Calculated properties

Calculations on N in place of one Si atom 4.5 Å below the Mo/Si-terminated tetragonal MoSi2(110) surface (N relaxes off the site) with r2SCAN+rVV10 on rescaled rev-vdW-DF2 geometries (remark: the same calculation in rev-vdW-DF2 missed its lab check on pure metals) yield an E_form(N_Si) with respect to NH₃(g) − 3/2 H₂(g) and solid Si of 4.22 eV. Calculations on the reaction H* + H* → H2(g) (recombinative desorption) at an adatom and the nearest rest atom (N-H and Al-H) on H-covered AlN(0001)-2×2 with N adatoms (1.00 nm² cell) with r2SCAN+rVV10 yield a H-H distance at the transition state (a bond that the reaction forms) of 0.89 Å, a TS bond length of the scissile N-H bond of 1.73 angstrom, a TS bond length of the scissile Al-H bond of 2.16 angstrom and a lower bound on the imaginary barrier frequency ω‡ of 495 cm-1. With LAK on r2SCAN geometries, we obtain for an O atom (bonded to 2 In and 1 Ga; 2.68 Å from the defect) at an O vacancy (charge 0; the missing O was bonded to 1 In and 2 Ga; nearest metals Ga at 1.6 Å, Ga at 1.7 Å, In at 2.2 Å, In at 3.3 Å and Ga at 3.5 Å) in indium gallium oxide (amorphous, 1 In per 2 Ga) (remark: such values missed their lab check; a learned potential made the glass) a ¹⁷O quadrupolar coupling constant C_Q of 4.38 MHz. Calculations on LiRh2Ge [Fm-3m] (r2SCAN structure) with HSE yield a ρλ at constant λ of 11.0 ×10⁻¹⁶ Ω m². Calculations on dissociative electron capture by gaseous Ru(CO)₄(NH₃) to form the Ru(CO)₃(NH₃)⁻ anion and neutral CO with PBE0-D3(BJ)//ωB97X-D3(BJ) (remark: not checked against measurements) yield a thermochemical threshold at 0 K of 0.61 eV. Calculations on the reaction SiHCl(g) + H* → SiH2Cl* (insertion in a surface bond) at a surface Si atom on (2×1) phase of H-covered Si(001) (2.36 nm² slab cell) with r2SCAN+rVV10 yield a ZPE correction to the activation barrier, relative to the adsorbed state of -0.02 eV, a zero-point vibrational contribution to the energy of the activated complex, relative to the separated reactants of 0.03 eV, a zero-point correction to E_ads before reaction of 0.05 eV and a zero-point energy correction to the reaction energy from the separated reactants to the product of 0.11 eV. With ωB97M-V//ωB97X-D3(BJ), we obtain for the gas-phase dissociation Zr(tBu)Cl3⁺ → Zr(tBu)Cl2 + Cl⁺ (remark: not checked against measurements) a dissociation energy D_0 of 9.90 eV. With rev-vdW-DF2, we obtain for *Mo(NH)(OH)Cl₂ → *Mo(OH)Cl₂ + *NH on β-Mo₂N(001) (Mo/N-terminated) (remark: this method missed its lab check; the program warned about an electronic state) a transition-state energy relative to the adsorbed reactant of 1.40 eV. Calculations on TiPt8 [I4/mmm] with r²SCAN (remark: not checked against measurements) yield a ħ²ω_p² (Drude, E ∥ a) of 34.0 eV² and a c-axis Drude plasma energy squared of 39.0 eV². With CCSD(T)//ωB97X-D3(BJ), we obtain for the gas-phase ion-pair dissociation e⁻ + SiHClBrI → SiHClBr⁺ + I⁻ + e⁻ (remark: not checked against measurements) a thermochemical threshold at 0 K of 7.82 eV. Calculations on polar orthorhombic (Pca21) Hf0.5Zr0.5O2 with uncompensated vacancies on 3.12% of the O sites (stress-free, one quasi-random Hf16Zr16O62 cell) with HSE (remark: not checked against measurements) yield a calculated band gap (counting any defect levels) of 2.33 eV. Calculations on an O atom (bonded to 4 In; 2.97 Å from the defect) at an O vacancy holding two H (charge +2; as one H on metal and a hydroxyl; the missing O was bonded to 2 In and 2 Zn; nearest metals In at 1.9 Å, In at 2.1 Å, Zn at 2.4 Å, Zn at 3.1 Å and Ga at 3.6 Å) in low-density a-InGaZnO₄ (ρ = 5.53 g/cm³) with r²SCAN (remark: such values missed their lab check; a learned potential made the glass) yield a ¹⁷O quadrupolar coupling constant C_Q of 2.12 MHz and an electric-field-gradient (EFG) asymmetry η of 0.73.